{"compound": "L10 FeNi", "system": "Re_{Ni} defect, 25% Re doping", "method": "optB86b-vdW", "remark": "doubtful", "density of states within about 0.4 eV of the Fermi level [states/eV per atom]": 1.104, "spin polarisation near the Fermi level [%]": -14.09, "net spin moment of the cell [μB]": 8.324, "largest spin moment on one atom [μB]": 1.907}
{"compound": "Ba5Sr5Mg2", "space_group": "C2/m", "method": "HSE12", "density of states within about 0.4 eV of the Fermi level [states/eV per atom]": 1.062}
{"compound": "orthorhombic AlCu5Co2", "space_group": "Pmm2, #25", "method": "PBEsol", "density of states within about 0.4 eV of the Fermi level [states/eV per atom]": 0.774, "spin polarisation near the Fermi level [%]": -50.54, "largest spin moment on one atom [μB]": 1.325}
{"compound": "Sc3AsS2", "space_group": "Immm", "system": "neutral As interstitial, 30-atom cell", "method": "r2SCAN", "density of states within about 0.4 eV of the Fermi level [states/eV per atom]": 0.408}
{"compound": "B2 CoAl", "space_group": "Pm-3m", "system": "In substituting for Al, 1 in 16", "method": "PBEsol", "density of states within about 0.4 eV of the Fermi level [states/eV per atom]": 0.523}
{"compound": "Co3Si", "space_group": "P63/mmc", "system": "Nb substituting for Co, 1 in 18", "method": "r2SCAN+rVV10", "density of states within about 0.4 eV of the Fermi level [states/eV per atom]": 0.997}
{"compound": "monoclinic Ti2GeWC4", "space_group": "Cm, #8", "method": "PBEsol", "density of states within about 0.4 eV of the Fermi level [states/eV per atom]": 0.324}
{"compound": "orthorhombic NiFe3Mn", "space_group": "Fmm2, #42", "method": "LDA", "density of states within about 0.4 eV of the Fermi level [states/eV per atom]": 1.257, "spin polarisation near the Fermi level [%]": 14.76, "largest spin moment on one atom [μB]": 2.255}
{"compound": "AuCuSn2", "space_group": "P-3m1", "method": "PBEsol", "density of states within about 0.4 eV of the Fermi level [states/eV per atom]": 0.323}
{"compound": "SrPtZn", "space_group": "Pnma", "method": "HSE06", "density of states within about 0.4 eV of the Fermi level [states/eV per atom]": 0.293}
{"compound": "orthorhombic Zn4PdPt3Ca2", "space_group": "C222, #21", "system": "Ag_{Zn} defect (site 2 of 3), 1 of 12 replaced", "method": "N12", "density of states within about 0.4 eV of the Fermi level [states/eV per atom]": 0.290}
{"compound": "monoclinic Si5C", "space_group": "P2/m, #10", "system": "neutral Vac_{Si} defect (site 3 of 5), 24-atom simulation cell", "method": "PBEsol", "density of states within about 0.4 eV of the Fermi level [states/eV per atom]": 0.215}